Calculated properties

crystal	space group	measured	functional	remark	E_form [eV per atom]
HfZr3Se8	P-43m	-	PBE	doubtful: it includes the strain energy of another functional's geometry	-1.08
Ti₄SiC	Imma, No. 74	-	PBE	-	-0.31
Rb₂Cu₂SeTe	P4mm, No. 99	-	PET-OMAD-S (machine-learned potential)	-	-0.51
TaPtSe2Te2	P2/m	-	PET-OMat-S (machine-learned potential)	doubtful: it includes the strain energy of another functional's geometry	-0.38
HgGe₂Br₆	P3̄m1, No. 164	-	vdW-DF	-	-1.04
ZrSi5N8	Pm	-	vdW-DF-C09	doubtful: it includes the strain energy of another functional's geometry	-1.32
CoAg₃	Pmm2, No. 25	-	SCAN	doubtful: it includes the strain energy of another functional's geometry	0.28
Ca₂ZrSnO₆	Pmm2, No. 25	-	WC	doubtful: it includes the strain energy of another functional's geometry	-2.75
Ag₃In₃Sb₂	Pmm2, No. 25	-	MACE-MPA-0 (machine-learned potential)	-	0.04
CsPbI2Br perovskite	P4/mmm	-	PBE	doubtful: it includes the strain energy of another functional's geometry	-1.21
InB5N4P2	P3m1	-	PBE+D3(BJ)	-	0.08
Cd5Se4Te	I-4m2	-	PBE	doubtful: it includes the strain energy of another functional's geometry	-0.57
Ba₄Sb₃	I4̄3d, No. 220	-	PBEsol	-	-1.02
AlCu	Pm3̄m, No. 221	AlCu (C2/m): formation enthalpy = -9.8 kcal/mol, or -0.212 eV/atom (298 K)	LDA	doubtful: it includes the strain energy of another functional's geometry	-0.15
Na₅LiS₆	Amm2, No. 38	-	PBEsol	-	-0.85
Hf₂ZrTiSe₈	I4̄, No. 82	-	PBEsol	-	-1.01
L12 MgAg3	Pm-3m	-	r2SCAN	-	-0.13
HfCrC₂	P4/mmm, No. 123	-	PET-OMat-S (machine-learned potential)	not the ground state	-0.21
VSnSe₄	P3m1, No. 156	-	PBE+D3(BJ)	-	-0.44
Ta₃Te₂Se	P6̄m2, No. 187	-	PBE	doubtful: it includes the strain energy of another functional's geometry	0.20
NbSiC₂	P3m1, No. 156	-	WC	doubtful: it includes the strain energy of another functional's geometry	-0.01
InGaBiI	P63mc	-	PBE	-	-0.12
In₂ScAlAs₄	P3m1, No. 156	-	PET-OMat-S (machine-learned potential)	-	-0.42
ordered Sn₀.₅Si₀.₅O₂	Cmmm, No. 65	-	PBE	doubtful: it includes the strain energy of another functional's geometry	-1.92